- Rb3GdF6 (C2): HSE06 calculated E_g^dir 7.90 eV
- LaAuOSe (Cmme, no. 67): GW (G0W0@r²SCAN) calculated E_g^dir 2.09 eV, Z_VBM 0.78, renormalisation factor Z at the conduction-band minimum 0.80, calculated electronic band gap E_g with SOC included 1.65 eV, calculated direct band gap with SOC 1.92 eV
- MnTaWO₆ (P4₂nm, no. 102): HSE06 calculated E_g^dir 1.74 eV
- Rb₂NaBi (P6₃/mmc, no. 194): HSE06 calculated E_g^dir 0.37 eV, calculated electronic band gap E_g with SOC included 0.00 eV
- wolframite-type iron(II) tungstate: GW (G0W0@r²SCAN) calculated E_g^dir 1.17 eV, calculated electronic band gap E_g with SOC included 1.11 eV, Z_VBM 0.58, renormalisation factor Z at the conduction-band minimum 0.72
- CaCdSbI (R3̄m, no. 166): r²SCAN+rVV10 calculated E_g^dir 1.13 eV, calculated electronic band gap E_g with SOC included 0.91 eV
- C₁₁H₁₇Br₂N₃Zn (P1̄, no. 2): HSE06 calculated E_g^dir 3.59 eV, calculated electronic band gap E_g with SOC included 3.50 eV
- VO(SO₄)·6H₂O (P1̄, no. 2): HSE06 calculated E_g^dir 4.49 eV